Calculated properties

Compound & System & Theory & Remark & Magnitude of the vacuum-level offset between the two faces [eV] \\
\hline
a free-standing (100) film of 6 cation layers cut from body-centred tetragonal (P42/mnm) GaN & indexed on a 5.5 × 5.5 × 3.2 Å cell, 2×1 cell, with 4 H2O taken up on each face per 35 Å² cell & PBEsol on r²SCAN+rVV10 geometries & not checked against measurements; sensitive to the arrangement of H & 0.00 \\
free-standing (001) slab of antipolar orthorhombic (Pbca) ZrO$_{2}$ with 6 cation layers & hkl in the 10.1 × 5.3 × 5.1 Å cell setting, NH-for-O substitution at 2 per 53 Å² on each face & r²SCAN+rVV10 & not checked against measurements; sensitive to the arrangement of H & 0.00 \\
free-standing (101) slab of monoclinic (P21/c) Hf$_{0.5}$Zr$_{0.5}$O$_{2}$ with 8 cation layers & cations ordered in alternating Hf and Zr planes, 3 H$_{2}$O per surface, in-plane cell area 41 Å² & PBEsol on r²SCAN+rVV10 geometries & not checked against measurements; sensitive to the arrangement of H & 0.01 \\
freestanding nanosheet of polar Pmn2_1-phase HfO$_{2}$ with (010) faces and 6 cation layers & H$_{2}$O adsorbed on both surfaces at 1 per 26 Å² each, indexed to lattice parameters 3.4, 5.1 and 3.8 Å & r²SCAN on r²SCAN+rVV10 geometries & not checked against measurements; sensitive to the arrangement of H & 0.01 \\